First-principles data

Crystal & Symmetry & Functional & Calculated density [g cm⁻³] & Mean nearest-neighbor separation [Å] & a-axis length [Å] & c-axis length [Å] & Mean Si-site bond distance (CN = 4) [Å] \\
\hline
trigonal ordered Si$_{0.125}$Ge$_{0.875}$ & P3m1, trigonal & DFT-PBEsol & 4.941 & 2.441 & 3.987 & 13.10 & 2.429 \\